Q: What does HSE06 on r2SCAN geometries give for a Ga atom (neighbours O at 1.81, 1.88, 1.90 and 2.16 Å; nearest metal Zn at 2.98 Å; 2.13 Å from the defect) at an O vacancy with one H 3.5 Å away (charge 0; as H on metal; the missing O was bonded to 1 In, 1 Ga and 2 Zn; the metals nearest to the vacant site are Zn at 1.6 Å, Ga at 2.1 Å, Zn at 2.2 Å, Zn at 2.2 Å and Zn at 3.6 Å) in InGaZnO₄ with an amorphous structure (remark: a learned potential made the glass; this form is never the stable one in HSE06)?
A: The integrated s spin density within the atom's PAW sphere is 0.013 electrons, the p-projected spin density integrated over the atomic PAW sphere is 0.045 electrons and the n_d↑ − n_d↓ in the atom's PAW sphere is 0.015 electrons.

Task: estimate the r²SCAN result for an O atom (neighbours Ga at 1.87 Å (which has 4 O), Zn at 1.94 Å (3 O), Zn at 2.11 Å (4 O), In at 2.26 Å (5 O); 2.51 Å from the defect) at an O vacancy with one H 2.1 Å away (charge 0; as H on metal; the missing O was bonded to 1 In, 1 Ga and 2 Zn; the metals nearest to the vacant site are Zn at 1.6 Å, Zn at 1.9 Å, In at 2.2 Å, Ga at 3.0 Å and Ga at 3.5 Å) in amorphous phase of In-Ga-Zn-O with 1:1:2 cation stoichiometry (remark: a learned potential made the glass; it may ionize in a larger cell; this form is never the stable one in HSE06).
Answer: integrated s spin density within the atom's PAW sphere 0.003 electrons and p-projected spin density integrated over the atomic PAW sphere 0.025 electrons